DFT results

| Formula | Functional | Remark | Result |
|---|---|---|---|
| AlBa/ZrO₂ interface | DFT-r2SCAN | a learned potential made the glass | Φm,vac (separated metal slab) 2.284 eV; work per unit area to separate the interface without relaxation 2.115 J/m² |
| Cmcm Sr3Sn2O7(100) on P21/c La2Si2O7(001) | r²SCAN+rVV10 with HSE06 band edges | - | valence-band edge of the film above that of the substrate 0.87 eV; conduction-band edge of the film above that of the substrate -1.95 eV |
| P-6m2 WN(0001) on Cm B4C(010) | r²SCAN+rVV10 | - | d_min (film–substrate) 1.95 Å; interface dipole 0.51 eV |
| Ag(111) on B-ended W2B(001) (CuAl2 structure) | r²SCAN+rVV10 | - | ideal work of separation 2.45 J/m²; work of adhesion Wad (at most 2γ_metal) 2.45 J/m²; equilibrium wetting angle θeq 11 °; interface distance d_int 1.81 Å |
| Pm-3m LaAlO3(110) on P3121 Te(10-10) | r²SCAN+rVV10 with HSE06 band edges | - | valence-band edge of the film above that of the substrate -2.65 eV; conduction-band edge of the film above that of the substrate 1.81 eV |
| Ba₂BiSbO₆(10-14) (R-3)/BeSe(110) (F-43m) heterojunction | r²SCAN+rVV10 with HSE06 band edges | - | valence-band edge of the film above that of the substrate -0.54 eV; conduction-band edge of the film above that of the substrate -1.18 eV |
| ML α-In₂Se₃ (octahedral In down)/Ti(11-20) | r²SCAN+rVV10 | the sheet didn't stay whole | energy per unit area to separate the interface into unrelaxed slabs 6.627 J/m²; vertical distance between the monolayer and the surface 0.865 Å; work function Φ of the contact 3.318 eV; vacuum-level shift ΔE_vac upon sheet adsorption 1.138 eV |
| LiCl(001) (rock salt structure) covered by TiN(001) | r²SCAN+rVV10 | this method failed a lab check: a work of adhesion's change between two substrates | ideal work of separation 0.35 J/m²; work of adhesion Wad (at most 2γ_metal) 0.35 J/m²; equilibrium wetting angle θeq 144 ° |
| interface between Si₀.₆Ti₀.₄O₁.₇₁N₀.₁₉ and 4H-SiC | r²SCAN with hybrid band edges | a learned potential made the glass; this method failed a lab check: barrier for electrons | conduction-band edge of the insulator above that of the semiconductor 0.751 eV |
| NbB₂ contact on GaN(0001) | r²SCAN with HSE06 band edges | this method failed its lab check | electron Schottky barrier 1.88 eV; hole Schottky barrier 1.28 eV |
| Ti-terminated CaTiO₃(010) (orthorhombic perovskite structure) covered by Pt(001) | r²SCAN+rVV10 | this method failed a lab check: a work of adhesion's change between two substrates | ideal work of separation 1.42 J/m²; work of adhesion Wad (at most 2γ_metal) 1.42 J/m²; equilibrium wetting angle θeq 116 ° |
| crystalline Ta₃ZrC₄/ZrO₂ interface, with 2 O/nm² at the interface | DFT-r2SCAN | a learned potential made the glass; this method failed its lab check | effective work function 4.429 eV |